Calculated properties

At the LAK on r2SCAN geometries level, cubic SiC (3C, F-43m) doped with 7.6×10²⁰ cm⁻³ Cd (1.56% of the Si sites) (periodic dopants in charge state q = 0, undoped lattice parameters from r2SCAN, w/o SOC) (remark: not checked against measurements; the valence band edge is ill-defined) shows a theoretical band center of the lowest spin-minority impurity band in the band gap, measured from the valence band maximum of 0.47 eV, a theoretical bottom of the lowest in-gap impurity band (minority spin) above the VBM of 0.31 eV, a theoretical EIB,top − E_VBM for the lowest minority-spin in-gap impurity band of 0.91 eV, an electron filling of the lowest-energy minority-spin impurity band in the bandgap of 91 %, a Cd weight of the lowest minority-spin impurity band in the band gap of 21 % and a contribution of the neighbors of Cd to the lowest minority-spin impurity band in the gap of 43 %.